Formula, Space group, Case, Method, Remark, Result
ZnMgPI, P3m1, biaxially strained by -0.8% in the (0001) plane, HSE06, -, theoretical band gap E_g 1.76 eV
SnBaP2O8, C2/m, -, vdW-DF-C09, doubtful, hole effective mass (harmonic mean over directions) 2.801 mₑ